First-principles data

| Formula | Symmetry | Case | Functional | Remark | Result |
|---|---|---|---|---|---|
| PbZnCu2S2Se2 | P1, no. 1 | - | WC | - | density of states within about 0.2 eV of the Fermi energy 0.259 states/eV per atom |
| Pb5S2Se2Te | C2/m, no. 12 | - | r²SCAN+SOC | doubtful: it includes the strain energy of another functional's geometry | enthalpy of formation -0.52 eV/atom |
| CoW | Pm-3m | on the lattice of CoFe | r²SCAN | - | density of states within about 0.2 eV of the Fermi energy 0.693 states/eV per atom; mean carrier speed at the Fermi energy 5.584 10⁵ m/s; degree of spin polarisation around EF 13.91 %; highest spin moment of any atom 1.643 μB |
| Sc2O | I41/amd, no. 141 | - | HSE | - | density of states within about 0.2 eV of the Fermi energy 0.273 states/eV per atom |
| Zr2CoZn | P4/mmm | - | PBEsol+DMFT | not the ground state; doubtful: differences from other cells or methods may come from unequal k-meshes, smearings or other settings | quasiparticle mass enhancement 1/Z 1.489 |
| HfBe2 | P6/mmm, no. 191 | +0.75% uniaxial strain parallel to [11-20] | r²SCAN | - | lowest ω_opt(Γ) (< 0 if imaginary) 374.5 cm⁻¹ |
| SnIn2MgN4 | Pmm2, no. 25 | - | GGA-PBEsol | - | volume per atom 14.1 Å3/atom |
| In2Mg2S3Te2 | P-3m1, no. 164 | - | SOGGA11-X | - | calculated direct band gap 4.053 eV |